At the DFT (PBEsol) level, Ce2In2La (Imm2) (+0.8% uniaxial deformation along [100]) shows a density of electronic states g(E) within roughly 0.2 eV on either side of the Fermi level of 2.486 states/eV per atom, a spin polarization near EF of 60.66 %, a largest on-site spin moment of 0.664 μB, a strain-induced change in total energy of 0.198 meV atom⁻¹ and an applied uniaxial stress (σ > 0 for tension) of 0.169 GPa. When S2Ta (hexagonal) is measured, the formation enthalpy is -354 kJ/mol (298 K). At the RPA@r2SCAN level, 1T-S2Ta shows an E_form of -1.22 eV per atom. At the PBEsol+DMFT level, NiS4Sc2 (Fd-3m) (remark: not the ground state) shows a largest lasting magnetic moment of any d shell in the paramagnetic regime of 0.893 μB, a maximum instantaneous local moment of a d shell of 1.243 μB and an effective mass enhancement of 2.179. According to DFT (PBEsol), GaAl3P4 (P-43m) has a ρ of 2.795 g/cm³, a mean nearest-neighbor separation of 2.365 Å, a unit cell dimension a of 5.464 Å and an average nearest-neighbor distance at the 4-coordinate P site of 2.366 Å. According to SevenNet-0 (machine-learned potential), HfO6SiZn2 (R3) has a mean atomic volume of 10.5 Å³ per atom. According to r2SCAN meta-GGA, MnP-type AsRh (+1.6% uniaxial deformation along [001]) has a density of electronic states g(E) within roughly 0.2 eV on either side of the Fermi level of 0.442 states/eV per atom, a strain-induced change in total energy of 1.789 meV atom⁻¹ and an applied uniaxial stress (σ > 0 for tension) of 2.321 GPa. According to HSE06+D3(BJ), C14H16Cl2N2O6 (P-1) (-1.2% biaxial strain in the (100) plane) (remark: doubtful) has a conduction-band effective mass of 8.81 m0. At the r2SCAN meta-GGA level, GaSe4Sr2 (P21/c) shows an E_form of -1.61 eV per atom.